| crystal | space group | theory | remark | ΔH_mix relative to Cd₃Zn₃S₂Se₄ (Pm) and Cd₃Zn₃S₂Te₄ (Pm) [meV per atom] |
|---|---|---|---|---|
| Cd3Zn3S2Te2Se2 | Pm | hybrid DFT (HSE06) | doubtful: it includes the strain energy of another functional's geometry | 0.859 |